[PET-OMat-S (machine-learned potential)] GaSb: cell volume per atom = 30 A^3/atom
[HSE] NaLaZr2O6 in P4/mmm: calculated VBM–CBM gap = 4.7 eV
[MACE-MPA-0 (machine-learned potential)] SnPbO3 in Pm-3m: E_form = -0.8 eV/atom
[GW (G0W0 from PBE)] PbF₄ in I4/mmm, at 8 GPa: calculated E_g (direct) = 3.768 eV